Q: What does r2SCAN give for a neutral V(H) center in Zr10Fe10Si10H9 (P-4)?
A: The formation energy of a vacancy of the most electronegative species is 0.10 eV and the change in total cell magnetization due to one vacancy is 0.00 μ_B.